First-principles data

Ca2PuO5 (space group No. 15) by HSE06 => calculated band gap 3.0 eV
Cs2Pb(CO3)2 (space group No. 166) by HSE06 => calculated band gap 5.2 eV
SrAsO3 (space group No. 1) by HSE06 => calculated band gap 4.8 eV
Sn2SbAs (space group R3m) by HSE06 => calculated band gap 0.0 eV
Rb3Tm2BiTe6 (space group C2/m) by r2SCAN+rVV10 (remark: 4f levels left out) => calculated band gap 2.4 eV
Cu2CdSiTeS3 (space group Cm) by HSE06 => calculated band gap 1.7 eV
K2LiRuF6 (space group No. 139) by HSE06 => calculated band gap 2.6 eV
AgCuRuO4 (space group No. 74) by r2SCAN+U => calculated band gap 0.1 eV